AlB2-type ScB2, -0.8% biaxial strain parallel to (0001)
functional: PBEsol
density of states within about 0.2 eV of the Fermi level: 0.309 states/eV per atom
mean Fermi velocity: 6.118 10⁵ m/s
energy relative to the unstrained cell: 2.209 meV/atom
mean in-plane stress, positive in tension: -4.436 GPa

Sc2RuCo (P4/mmm)
functional: OFR2
density of states within about 0.2 eV of the Fermi level: 0.476 states/eV per atom
mean Fermi velocity: 5.222 10⁵ m/s

trigonal ReWS3Se (No. 156)
functional: rVV10
density of states within about 0.2 eV of the Fermi level: 0.479 states/eV per atom

tetragonal lutetium osmium silicide (LuOsSi3) (No. 107)
functional: PBEsol
density of states within about 0.2 eV of the Fermi level: 0.364 states/eV per atom
shear modulus (Hill average): 49.35 GPa
Young's modulus (Hill average): 132.5 GPa
elastic constant C11: 179.4 GPa
elastic constant C12: 111.0 GPa
elastic constant C13: 112.4 GPa

TaNb2Ru (F-43m), on the lattice of TaV2Ru
functional: LDA
density of states within about 0.2 eV of the Fermi level: 0.477 states/eV per atom
mean Fermi velocity: 5.994 10⁵ m/s

tetragonal Pt2AuCu intermetallic (No. 123)
functional: r2SCAN-L
density of states within about 0.2 eV of the Fermi level: 0.886 states/eV per atom
mean Fermi velocity: 3.852 10⁵ m/s

monoclinic vanadium niobium tungsten carbide (VNbW2C2) (No. 6)
functional: HSE06
density of states within about 0.2 eV of the Fermi level: 0.358 states/eV per atom

HfWSi2C4 (P3m1)
functional: AM05
density of states within about 0.2 eV of the Fermi level: 0.321 states/eV per atom

tetragonal TiIrGa5 intermetallic (No. 123)
functional: r²SCAN
density of states within about 0.2 eV of the Fermi level: 0.428 states/eV per atom

tetragonal Y2PBi (No. 129)
functional: PBEsol
density of states within about 0.2 eV of the Fermi level: 0.244 states/eV per atom

TiNiIn5 (P4/mmm)
functional: optB86b-vdW+SOC
density of states within about 0.2 eV of the Fermi level: 0.650 states/eV per atom

orthorhombic BaAgSn intermetallic (No. 44)
functional: PBEsol
density of states within about 0.2 eV of the Fermi level: 0.394 states/eV per atom
shear modulus (Hill average): 23.95 GPa
Young's modulus (Hill average): 60.79 GPa
Drude plasma energy (mean over directions): 2.092 eV
resistivity times mean free path, ρλ (mean over directions): 50.43 10⁻¹⁶ Ω m²
Poisson's ratio (Hill average): 0.269

tetragonal MoNi6Al intermetallic (No. 123)
functional: PBEsol+SOC
density of states within about 0.2 eV of the Fermi level: 0.801 states/eV per atom

orthorhombic Y2PdCdAl4 intermetallic (No. 38)
functional: AM05
density of states within about 0.2 eV of the Fermi level: 0.397 states/eV per atom

orthorhombic aluminum germanide (Al5Ge) (No. 65)
functional: HSE06
density of states within about 0.2 eV of the Fermi level: 0.348 states/eV per atom

trigonal barium platinum bismuth oxide (BaPtBiO6) (No. 149), +1% strain along [11-20], no Poisson relaxation
functional: AM05
density of states within about 0.2 eV of the Fermi level: 0.870 states/eV per atom

tetragonal RuAl intermetallic (No. 141)
functional: HSE12s+SOC
density of states within about 0.2 eV of the Fermi level: 0.500 states/eV per atom
mean Fermi velocity: 4.341 10⁵ m/s

tetragonal palladium nickel silicide (PdNi3Si2) (No. 99)
functional: HSE06
density of states within about 0.2 eV of the Fermi level: 0.111 states/eV per atom

cubic Pt7Ni intermetallic (No. 225), +1% biaxial strain parallel to (001)
functional: PBEsol
density of states within about 0.2 eV of the Fermi level: 1.682 states/eV per atom
spin polarisation near the Fermi level: -25.72 %
largest spin moment on one atom: 0.910 μB
energy relative to the unstrained cell: 2.582 meV/atom
mean in-plane stress, positive in tension: 2.717 GPa

monoclinic AuAgSn4 intermetallic (No. 10)
functional: optB86b-vdW
density of states within about 0.2 eV of the Fermi level: 0.448 states/eV per atom

hexagonal hafnium scandium boride (HfSc2B6) (No. 191)
functional: MS2
density of states within about 0.2 eV of the Fermi level: 0.225 states/eV per atom

Mg2ZnNi (P4/mmm)
functional: WC
density of states within about 0.2 eV of the Fermi level: 0.395 states/eV per atom

Ta2CN (P3m1)
functional: AM05
density of states within about 0.2 eV of the Fermi level: 0.588 states/eV per atom
mean Fermi velocity: 3.439 10⁵ m/s

Sc3GaC (P63/mmc), on the lattice of Sc3GaO
functional: r2SCAN+D3(BJ)
remark: doubtful
density of states within about 0.2 eV of the Fermi level: 0.318 states/eV per atom

monoclinic PdPt3Ag intermetallic (No. 15)
functional: PBEsol
density of states within about 0.2 eV of the Fermi level: 1.462 states/eV per atom
shear modulus (Hill average): 56.85 GPa
Young's modulus (Hill average): 157.7 GPa
Poisson's ratio (Hill average): 0.387
longitudinal speed of sound in a polycrystal: 4.195 km/s
transverse speed of sound in a polycrystal: 1.801 km/s

tetragonal AuNi2Zn intermetallic (No. 119)
functional: r²SCAN
density of states within about 0.2 eV of the Fermi level: 1.039 states/eV per atom
mean Fermi velocity: 2.449 10⁵ m/s

Zr2CAs (R3m), on the lattice of Ti2CAs
functional: r²SCAN
density of states within about 0.2 eV of the Fermi level: 0.561 states/eV per atom
mean Fermi velocity: 4.292 10⁵ m/s
Drude plasma energy (mean over directions): 4.968 eV
Drude plasma energy (in the basal plane): 4.733 eV
Drude plasma energy (along c): 5.409 eV
resistivity times mean free path, ρλ (mean over directions): 9.784 10⁻¹⁶ Ω m²

tetragonal silver copper tin sulfide (Ag2CuSnS4) (No. 82)
functional: r2SCAN+SOC
density of states within about 0.2 eV of the Fermi level: 0.659 states/eV per atom

Cs3AgTe (P63/m), -1.5% uniaxial strain along [0001], other dimensions held
functional: PBEsol
remark: doubtful
density of states within about 0.2 eV of the Fermi level: 0.365 states/eV per atom

hexagonal NiCu intermetallic (No. 187)
functional: LDA
density of states within about 0.2 eV of the Fermi level: 0.880 states/eV per atom
mean Fermi velocity: 3.355 10⁵ m/s

orthorhombic Au3Cu5 intermetallic (No. 65), 12 GPa
functional: BEEF-vdW
density of states within about 0.2 eV of the Fermi level: 0.288 states/eV per atom

rhombohedral CoPt2Al4 intermetallic (No. 166), +2.4% biaxial strain parallel to (0001)
functional: AM05
density of states within about 0.2 eV of the Fermi level: 0.203 states/eV per atom
energy relative to the unstrained cell: 16.47 meV/atom
mean in-plane stress, positive in tension: 7.452 GPa